DFT results

Formula; Functional; Activation barrier from the separately adsorbed reactants [eV]
CCHCH2CCCH2CH2CO* + O* -> CCHCHCCCH2CH2CO* + OH* on Ru (0001); RPBE//rev-vdW-DF2; 1.52